Calculated properties

## KYbMo2O8 in Pbcn
DFT (r2SCAN) results
magnetisation μ_0M: 0.064 T

## Ni6GaGe in Fm-3m, no. 225
DFT (r2SCAN) results
magnetisation μ_0M: 0.17 T
spin polarization at the Fermi level: -70 %